Within DFT (PBEsol), Dy1 Fe1 Si1 (#129) is found to have a formation energy of -0.70 eV per atom. Ac1 Al1 Si1 (#187) was studied in r2SCAN meta-GGA, where its formation energy equals -0.65 eV per atom.